Simulation summary

1. CaMg5As4 (space group P-3m1), -1.5% biaxial strain in the (10-10) plane: HSE12 computed lowest direct bandgap 2.268 eV, total energy per atom referenced to zero strain 3.250 meV atom⁻¹, ⟨σ$_{∥}$⟩ (tension positive) -1.604 GPa
2. rhombohedral Ca2 Cd1 O6 Se1 (space group No. 146), on the lattice of Ca2CdTeO6: GGA-PBEsol computed lowest direct bandgap 1.340 eV
3. monoclinic Ca1 K2 S4 Sn2 (space group No. 12): WC computed lowest direct bandgap 1.083 eV
4. AlB2P2As (space group Imm2), +0.5% biaxial strain in the (100) plane: LC-ωPBE computed lowest direct bandgap 6.060 eV
5. tetragonal Ag1 Cd2 In1 S4 (space group No. 121), at 3 GPa: r²SCAN computed lowest direct bandgap 1.188 eV
6. tetragonal Lu1 O4 Sb1 (space group No. 88): HSE06 computed lowest direct bandgap 4.321 eV
7. monoclinic Cd1 Hg1 Mg2 Te6 Zn2 (space group No. 3): HSE06 computed lowest direct bandgap 1.277 eV
8. tetragonal Ge1 O2 Sn1 (space group No. 99), -1.5% biaxial strain in the (001) plane: HSE06 computed lowest direct bandgap 2.763 eV
9. tetragonal Li2 Mg1 Sn1 Te4 (space group No. 82), at 3 GPa: DD-r²SCANH computed lowest direct bandgap 2.673 eV
10. orthorhombic Be1 Se3 Zn2 (space group No. 44), on the lattice of BeZn2S3: GLLB-SC computed lowest direct bandgap 4.043 eV
11. monoclinic Br2 Pt1 Te1 (space group No. 11), on the lattice of PtTeCl2: evGW@r²SCAN computed lowest direct bandgap 2.228 eV
12. rhombohedral Al1 As1 Se1 Zn1 (space group No. 160), -1% biaxial strain in the (0001) plane: evGW0@PBEsol computed lowest direct bandgap 2.566 eV
13. galena (lead sulfide) (space group No. 225), +4.5% shear strain between [110] and [001]: GLLB-SC computed lowest direct bandgap 0.896 eV; vs measured: unstrained PbS (rocksalt, Fm-3m): smallest direct gap = 0.41 eV (300 K, direct)
14. RaMg2S2O (space group Immm): HISS computed lowest direct bandgap 3.731 eV
15. Mg5OSe4 (space group I-4m2): r²SCAN+D3(BJ) computed lowest direct bandgap 3.410 eV
16. TiIrBi (space group F-43m): vdW-DF3-opt2 computed lowest direct bandgap 0.587 eV